Task: estimate the PBEsol on HSE06 geometries result for S on O's site next to S on O's site in β-Ga2O3 in C2/m (charge +1, spin 1/2, on the O site with 3 Ga at a mean 1.91 Å and the O site with 3 Ga at a mean 1.91 Å, about Ci symmetry, nucleus: S with 3 Ga at 2.22 to 2.36 Å and 1 S at 2.44 Å, part of the defect and with the most spin, mean of 2 alike) (remark: this charge is never the stable one; the isotropic part lacks core polarization).
Answer: isotropic ³³S hyperfine coupling a 101 MHz and axial ³³S hyperfine coupling b (A∥ = a + 2b) 34.4 MHz

Task: estimate the r2SCAN on HSE06 geometries result for the S–vacancy complex (S$_\text{N}$–V$_\text{N}$) in BN in F-43m (charge +1, spin 1/2, about Cs symmetry, nucleus: S with 4 B at 1.79 to 1.87 Å, part of the defect, 2.95 Å from the atom with the most spin) (remark: a lower, rearranged state exists; the isotropic part lacks core polarization).
Answer: isotropic ³³S hyperfine coupling a 7.90 MHz and axial ³³S hyperfine coupling b (A∥ = a + 2b) 1.90 MHz

Q: What does PBEsol on HSE06 geometries give for the N–S complex (N$_\text{O}$–S$_\text{O}$) in zinc oxide (ZnO) (charge 0, spin 1/2, about Cs symmetry, nucleus: S with 4 Zn at 2.25 to 2.29 Å, part of the defect, 3.15 Å from the atom with the most spin) (remark: the isotropic part lacks core polarization)?
A: The isotropic ³³S hyperfine coupling a is 15.4 MHz and the axial ³³S hyperfine coupling b (A∥ = a + 2b) is 14.4 MHz.

Q: What does HSE06 give for a S-vacancy complex (S$_\text{C}$–V$_\text{C}$) in diamond (C) (charge -1, spin 1/2, about D3d symmetry, nucleus: S with 6 C at 1.97 Å, part of the defect and with the most spin) (remark: the isotropic part lacks core polarization)?
A: The isotropic ³³S hyperfine coupling a is 1132 MHz and the axial ³³S hyperfine coupling b (A∥ = a + 2b) is -2.60 MHz.